[vdW-DF3-opt2] Ag4Au5 (I4/mmm, no. 139), Cu incorporated on the Au sublattice (next to 4 Ag and 8 Au), 1 in 15 (remark: doubtful: it includes the strain energy of another functional's geometry): substitution energy = 0.22 eV
[DFT-HSE06] TaTi2Zr3N6 (C2/m, no. 12), (0 1 0) facet, 4.7 Å film (remark: doubtful: it includes the strain energy of another functional's geometry): E_surf = 2.68 J m-2
[DFT-HSE06] InPdTi, slab model of the (10-10) surface, about 8 Å thick, with Mg for the outermost In: calculated bandgap = 0.00 eV
[DFT-r2SCAN] Al5Si (P-62m, no. 189), (10-10) facet, 16.9 Å film: average nearest-neighbour interatomic distance = 2.741 Å, separation of the film's two opposite outermost atomic planes = 15.22 Å, shortest nearest-neighbor distance = 2.694 Å
[HSE06+BSE] Hf2N2O (I4/mmm, no. 139): BSE refractive index at 589 nm = 2.463
[DFT-PBEsol] ordered Ga0.875Al0.125As (R3, no. 146), Ti incorporated on the Ga sublattice (site 3 of 3), 1 in 14: total spin moment m_s of the cell = 0.926 μB, maximum local spin moment = 0.580 μB
[mBEEF] UGe3 (Pm-3m, no. 221), (1 1 1) facet, 4.8 Å film: work function φ = 4.06 eV
[DFT (LDA)] Mg2PdBi (P4/mmm), (110) surface, 4.6 Å film: work function φ = 4.11 eV
[DFT-HSE06] Ga2BaB2O7 (Cmcm, no. 63), Al incorporated on the Ga sublattice, 1 in 4: lattice parameter a = 11.76 Å, lattice constant b = 8.679 Å, c = 5.808 Å, average distance from the dopant site to its 4 nearest neighbors = 1.773 Å, change in cell volume per atom = -1.045 %
[SevenNet-l3i5 (machine-learned potential)] Ni6RhW (I4/mmm, no. 139), (1 0 0) facet, 5.5 Å film: E_surf = 2.36 J m-2
[DFT-PBEsol] ZrAgCsF6 (P312, no. 149), neutral interstitial O, 27-atom cell, from the pure elements: formation energy E_f = 1.59 eV
[OFR2] Pd6BaSb4 (P-6m2, no. 187), Bi incorporated on the Sb sublattice (9-fold site), 1 in 12: mean density of states in a window of roughly ±0.4 eV centred on E_F = 0.500 states/eV per atom
[SOGGA] GeSbTe3 (P21/m, no. 11), 2D sheet, 2 layers (remark: doubtful): mean density of states in a window of roughly ±0.2 eV centred on E_F = 0.540 states/eV per atom
[M08-HX] GaB2P2Sb (P3m1), As substituting for P (next to 3 B and 1 Ga), 1 in 8: calculated maximum gap around the Fermi energy = 2.760 eV, calculated E_LUMO − E_HOMO = 2.760 eV
[HSE12s+SOC] SnY2Te4 (C2/m, no. 12), (0 0 1) facet, 13.5 Å film: valence band maximum below the vacuum level = 5.32 eV
[mBEEF] NaCNS (Pnma, no. 62), Cl incorporated on the S sublattice, 1 in 8 (remark: doubtful: it includes the strain energy of another functional's geometry): substitution energy = 1.28 eV
[DFT-PBEsol] Mg3Ga (Pm-3m), (311) surface, 11.7 Å film: E_surf = 0.79 J m-2
[DFT-HSE06] W6V2CN7 (P3m1, no. 156), S incorporated on the N sublattice (site 3 of 7), 4.76% S: mean density of states in a window of roughly ±0.4 eV centred on E_F = 0.324 states/eV per atom
[DFT-PBEsol] Cu4U2As5 (I4/mmm, no. 139), (1 0 1) facet, 3.9 Å film: E_surf = 1.22 J m-2
[DFT-HSE06] PtCaGe (P21/c, no. 14), (0 0 1) facet, 7.0 Å film: calculated bandgap = 0.00 eV
[DFT-r2SCAN] Al4PdAg3Mg2 (P1, no. 1): average nearest-neighbor distance around Pd (CN = 11) = 2.833 Å
[DFT-PBEsol] InAuSb (P3m1, no. 156), (11-20) facet, 8.1 Å film: E_surf = 0.69 J m-2
[DFT (LDA)] Cr2As (P4/nmm, no. 129), (0 0 1) facet, 12.4 Å film: mean density of states in a window of roughly ±0.2 eV centred on E_F = 0.853 states/eV per atom, spin polarization near the Fermi level = 5.46 %, maximum local spin moment = 1.622 μB
[DFT-HSE06] Mg2ZnSSe2 (Cmc21), (100) surface, 18.5 Å film: E_vac − E_CBM = 3.11 eV
[revTPSS] lithium niobite (LiNbO2), Ir incorporated on the Li sublattice, 25% Ir: calculated E_LUMO − E_HOMO = 0.000 eV
[HISS+SOC] tetragonal zircon bismuth vanadate (I41/amd, no. 141), (1 0 0) facet, 11.0 Å film: valence band maximum below the vacuum level = 8.67 eV
[DFT-r2SCAN] Pd3AuIn (Cmcm), (100) surface, 4.6 Å film: calculated bandgap = 0.00 eV
[DFT-r2SCAN] Ti5GeSi2 (Ama2), neutral Ti-on-Ge antisite, 32-atom cell, from the pure elements: formation energy E_f = 3.02 eV
[EV93] Pd4PtFe5 (P4/mmm, no. 123), Li incorporated on the Pd sublattice (site 1 of 2), 12.5% Li: mean density of states in a window of roughly ±0.4 eV centred on E_F = 0.695 states/eV per atom, spin polarization near the Fermi level = -58.00 %, total spin moment m_s of the cell = 32.09 μB, maximum local spin moment = 2.982 μB
[PET-OMat-S (machine-learned potential)] GaRb4I5 (I4, no. 79), (1 0 0) facet, 22.5 Å film: E_surf = 0.08 J m-2
[r²SCAN+D3(BJ)] SnIn2TeO8 (Cmmm, no. 65), (0 1 0) facet, 10.5 Å film: valence band maximum below the vacuum level = 7.63 eV
[DFT-HSE06] chromium dinitride (P63/mmc, no. 194), neutral interstitial O, 54-atom cell: calculated maximum gap around the Fermi energy = 0.565 eV, calculated E_LUMO − E_HOMO = 0.565 eV